We ran Meep, on r2SCAN+U with the gap of HSE06 on MoY₃O₇ (space group C222₁) and found that its polarization extinction ratio (PER) of the wire grid at 193 nm is 12.4 dB and its optical transmission through the wire-grid polarizer (WGP) at 193 nm is 48 %.
We ran Meep, on r2SCAN on Al₈V₄Er (space group I4/mmm) and found that its polarization extinction ratio (PER) of the wire grid at 193 nm is 19.5 dB and its optical transmission through the wire-grid polarizer (WGP) at 193 nm is 35 %.
When ScPdGa (space group Pnma) is calculated with Meep, on r2SCAN, the polarization extinction ratio (PER) of the wire grid at 193 nm is 13.4 dB and the optical transmission through the wire-grid polarizer (WGP) at 193 nm is 26 %.
We ran Meep, on r2SCAN with the gap of HSE06 on β-YPS and found that its polarization extinction ratio (PER) of the wire grid at 193 nm is 0.0 dB and its optical transmission through the wire-grid polarizer (WGP) at 193 nm is 96 %.
When Pr2MgGe3 (space group Pnma) is calculated with Meep, on r2SCAN, the polarization extinction ratio (PER) of the wire grid at 193 nm is 15.0 dB and the optical transmission through the wire-grid polarizer (WGP) at 193 nm is 30 %.
When Cu₂Zr₃O (space group P4₁32) is calculated with Meep, on r2SCAN+rVV10, the polarization extinction ratio (PER) of the wire grid at 193 nm is 18.9 dB and the optical transmission through the wire-grid polarizer (WGP) at 193 nm is 28 %.